First-principles data

Crystal; Case; Theory; Remark; Eb/n relative to isolated adatoms (positive = attractive) [eV]
Mo_3/RuO2(110) (clean surface); lowest form found, unreacted with the surface; DFT (PBEsol); "the same calculation in r2SCAN+rVV10 missed its lab check; includes a change of the slab's own moment; rests on an intact structure that is metastable against reacting with the surface; the slab's magnetism may be an artefact"; 0.92